First-principles data

When orthorhombic V4Pd [Fmmm, No. 69] is calculated with HSE, the D(E) averaged from about 0.4 eV below to about 0.4 eV above EF is 0.814 states/eV per atom. We ran GGA-PBEsol on Mn2WSi [Ama2] and found that its mean W–neighbor distance (14 nearest neighbors) is 2.669 angstrom. We ran HSE on monoclinic ordered Mo0.25W0.75O3 [Pm, No. 6] (+1.6% biaxial strain in the (001) plane, other dimensions held) and found that its softest optical mode frequency at q = 0 (negative if unstable) is -188.2 cm-1. We ran PET-OMat-S (machine-learned potential) on trigonal Co2AlGe2 [P-3m1, No. 164] (-1% biaxial strain in the (0001) plane) and found that its strain energy Es is 2.119 meV/atom and its average in-plane stress (σxx + σyy)/2 (tensile > 0) is -2.524 GPa. When Fe3GaN [Pm-3m] is calculated with r²SCAN (remark: doubtful: a missing or small moment may come from starting with too little spin, or none), the E_f is 0.1 eV/atom. When trigonal ordered Hg0.5Zn0.5S0.5Se0.5 [P3m1, No. 156] (+3% biaxial strain in the (0001) plane) is calculated with GGA-PBEsol, the mean atomic volume is 25 Å³/atom. When orthorhombic Cs2PdSe2 [Immm, No. 71] is calculated with r²SCAN, the electron band mass is 1.02 m_e. We ran r²SCAN on VMoIrAu [Pmmm] (on the lattice of VMoIrRh) and found that its calculated band gap Eg is 0.0 eV.